Simulation summary

Task: estimate the ωB97M-V//ωB97X-D3(BJ) result for gaseous GeCl(OMe) (name: chloro(methoxo)germanium) (remark: not checked against measurements).
Answer: vertical IP 10.34 eV, adiabatic ionization energy 9.69 eV, EA_vert 0.39 eV, adiabatic electron affinity (AEA) 0.77 eV and vertical photodetachment energy of the anion 1.17 eV

Task: estimate the PBE0-D3(BJ)//ωB97X-D3(BJ) result for gaseous ZrClI (name: chloroiodozirconium) (remark: not a one-electron transition, so may not be a spectrum's first strong band).
Answer: vertical IP 7.40 eV

Q: What does r2SCAN-D4//ωB97X-D3(BJ) give for gaseous Te(tBu)2 (name: bis(tert-butyl)tellurium) (remark: not checked against measurements)?
A: The vertical IP is 7.22 eV, the adiabatic ionization energy is 7.14 eV, the EA (adiabatic, anion made up of loosely associated fragments) is 0.33 eV and the vertical detachment energy of the anion (weakly bound fragments) is 1.82 eV.

Task: estimate the B2GP-PLYP-D3(BJ)//ωB97X-D3(BJ) result for gaseous Sn(tBu) (name: (tert-butyl)tin) (remark: not checked against measurements).
Answer: vertical IP 6.54 eV, adiabatic ionization energy 6.48 eV, EA_vert 0.90 eV, adiabatic electron affinity (AEA) 1.02 eV and vertical photodetachment energy of the anion 1.03 eV

Task: estimate the PBE0-D3(BJ)//ωB97X-D3(BJ) result for gaseous Hf(NEt2)3 (name: tris(diethylamido)hafnium) (remark: not checked against measurements).
Answer: vertical IP 5.17 eV and first adiabatic ionization energy (cation relaxes to a rearranged structure) 4.60 eV

Task: estimate the ωB97M-V//ωB97X-D3(BJ) result for gaseous SiCl(NMe2) (name: chloro(dimethylamido)silicon) (remark: not checked against measurements).
Answer: vertical IP 9.15 eV, adiabatic ionization energy 8.64 eV, adiabatic electron affinity (AEA) 0.13 eV and vertical photodetachment energy of the anion 1.02 eV

Task: estimate the PBE0-D3(BJ)//ωB97X-D3(BJ) result for gaseous CrO(OH) (name: hydroxooxochromium) (remark: not checked against measurements; the double hybrid and the other functionals disagree).
Answer: vertical IP 8.93 eV and vertical photodetachment energy of the anion 1.60 eV

Task: estimate the B2GP-PLYP-D3(BJ)//ωB97X-D3(BJ) result for gaseous SiFBr (name: bromofluorosilylene).
Answer: vertical IP 10.13 eV and adiabatic ionization energy 9.75 eV

Task: estimate the ωB97M-V//ωB97X-D3(BJ) result for gaseous MoF3 (name: molybdenum trifluoride) (remark: not checked against measurements).
Answer: vertical IP 9.95 eV, adiabatic ionization energy 9.54 eV and EA_vert 1.03 eV

Q: What does ωB97M-V//ωB97X-D3(BJ) give for gaseous FeCpCl (name: chloro(cyclopentadienyl)iron) (remark: not checked against measurements)?
A: The vertical IP is 8.64 eV, the EA_vert is 1.19 eV, the adiabatic electron affinity (AEA) is 1.27 eV and the vertical photodetachment energy of the anion is 1.28 eV.

Q: What does CCSD(T)//ωB97X-D3(BJ) give for gaseous Mg(tBu)Cl (name: (tert-butyl)chloromagnesium) (remark: not checked against measurements)?
A: The vertical IP is 8.48 eV, the adiabatic ionization energy is 7.75 eV, the EA_vert is 0.10 eV, the adiabatic electron affinity (AEA) is 0.70 eV and the vertical photodetachment energy of the anion is 1.25 eV.

Task: estimate the B2GP-PLYP-D3(BJ)//ωB97X-D3(BJ) result for gaseous TiOBr2 (name: dibromooxotitanium) (remark: not checked against measurements).
Answer: vertical IP 10.89 eV, adiabatic ionization energy 10.23 eV, EA_vert 2.09 eV, adiabatic electron affinity (AEA) 2.41 eV and vertical photodetachment energy of the anion 2.56 eV

Q: What does PBE0-D3(BJ)//ωB97X-D3(BJ) give for gaseous c-C4H3F5 (name: 1,1,2,2,3-pentafluorocyclobutane)?
A: The vertical IP is 11.55 eV and the adiabatic ionization energy is 10.26 eV.

Q: What does r2SCAN-D4//ωB97X-D3(BJ) give for gaseous HfEtCl2 (name: dichloro(ethyl)hafnium) (remark: not checked against measurements)?
A: The vertical IP is 7.61 eV, the first adiabatic ionization energy (cation relaxes to a rearranged structure) is 6.70 eV, the EA_vert is 0.83 eV, the adiabatic electron affinity (AEA) is 0.85 eV and the vertical photodetachment energy of the anion is 0.96 eV.

Q: What does PBE0-D3(BJ)//ωB97X-D3(BJ) give for gaseous SnMe2(iPr) (name: isopropyldimethyltin) (remark: not checked against measurements)?
A: The vertical IP is 6.99 eV, the adiabatic ionization energy is 6.18 eV, the EA_vert is 0.90 eV, the adiabatic electron affinity (AEA) is 1.55 eV and the vertical photodetachment energy of the anion is 1.92 eV.

Q: What does ωB97M-V//ωB97X-D3(BJ) give for gaseous MoMe(CO)3 (name: tricarbonyl(methyl)molybdenum) (remark: not checked against measurements)?
A: The vertical IP is 7.78 eV, the adiabatic ionization energy is 7.13 eV, the EA_vert is 2.33 eV and the vertical photodetachment energy of the anion is 3.06 eV.

Q: What does PBE0-D3(BJ)//ωB97X-D3(BJ) give for gaseous PMe2(NCO) (name: (isocyanato)dimethylphosphine) (remark: not checked against measurements)?
A: The vertical IP is 8.76 eV and the adiabatic ionization energy is 8.01 eV.

Q: What does PBE0-D3(BJ)//ωB97X-D3(BJ) give for gaseous MoCp(NH2) (name: amido(cyclopentadienyl)molybdenum) (remark: not checked against measurements)?
A: The vertical IP is 6.08 eV, the adiabatic ionization energy is 5.91 eV, the EA_vert is 0.17 eV, the adiabatic electron affinity (AEA) is 0.26 eV and the vertical photodetachment energy of the anion is 0.28 eV.

Task: estimate the PBE0-D3(BJ)//ωB97X-D3(BJ) result for gaseous IrH3 (name: iridium trihydride) (remark: not checked against measurements; includes a large, rough spin-orbit shift).
Answer: vertical IP 8.93 eV

Q: What does B2GP-PLYP-D3(BJ)//ωB97X-D3(BJ) give for gaseous HfCpBr3 (name: tribromo(cyclopentadienyl)hafnium) (remark: not checked against measurements)?
A: The vertical IP is 9.49 eV, the adiabatic ionization energy is 9.18 eV, the EA_vert is 0.45 eV, the adiabatic electron affinity (AEA) is 0.84 eV and the vertical photodetachment energy of the anion is 1.19 eV.

Q: What does r2SCAN-D4//ωB97X-D3(BJ) give for gaseous CoF(NH2) (name: amidofluorocobalt) (remark: not checked against measurements; an electronic state is unsure)?
A: The vertical IP is 9.15 eV, the EA_vert is 1.36 eV and the adiabatic electron affinity (AEA) is 1.43 eV.

Task: estimate the PBE0-D3(BJ)//ωB97X-D3(BJ) result for gaseous WF (name: tungsten monofluoride) (remark: not checked against measurements; includes a large, rough spin-orbit shift).
Answer: vertical IP 8.32 eV and adiabatic ionization energy 8.08 eV

Q: What does r2SCAN-D4//ωB97X-D3(BJ) give for gaseous Mn(MeCp)(CO) (name: carbonyl(methylcyclopentadienyl)manganese) (remark: not checked against measurements)?
A: The vertical IP is 6.53 eV, the EA_vert is 0.56 eV, the adiabatic electron affinity (AEA) is 0.86 eV and the vertical photodetachment energy of the anion is 1.07 eV.

Q: What does ωB97M-V//ωB97X-D3(BJ) give for gaseous ReBr2 (name: rhenium dibromide) (remark: not checked against measurements)?
A: The vertical IP is 9.19 eV, the adiabatic ionization energy is 8.73 eV, the EA_vert is 2.47 eV, the adiabatic electron affinity (AEA) is 2.49 eV and the vertical photodetachment energy of the anion is 2.51 eV.